{"compound": "orthorhombic LiMnF4·H2O", "space_group": "Pnma, No. 62", "method": "r2SCAN+U", "rms displacement along one axis at 0 K (Li) [Å]": 0.092, "rms displacement along one axis at 0 K (Mn) [Å]": 0.041, "rms displacement along one axis at 0 K (O) [Å]": 0.074, "rms displacement along one axis at 0 K (H) [Å]": 0.156, "rms displacement along one axis at 0 K (F) [Å]": 0.066}
{"compound": "cubic Ga3Ni20B6", "space_group": "Fm-3m, No. 225", "method": "r2SCAN", "rms displacement along one axis at 0 K (Ni) [Å]": 0.039, "rms displacement along one axis at 0 K (Ga) [Å]": 0.042, "rms displacement along one axis at 0 K (B) [Å]": 0.057}